Calculated properties

formula; space group; case; theory; result; observed
B2AsSb; P-4m2; -; RPBE+D3; frequency of the lowest Γ-point optical mode (negative values denote imaginary frequencies) 153.1 cm^-1; -
strontium selenide (SrSe); No. 225; with the lattice vectors of SrTe; LDA; calculated minimum direct band gap 2.142 eV; unstrained SrSe (NaCl structure, Fm-3m): smallest direct gap = 4.47 eV (2 K, at X)
AlB7N8; P-6m2; at 6 GPa; PBE+D3(BJ); CBM effective mass 0.46 m_e; -
CaSrSTe; No. 160; ε_[0001] = +2%, uniaxial; revTPSS; cell volume per atom 30.1 Å³ per atom; -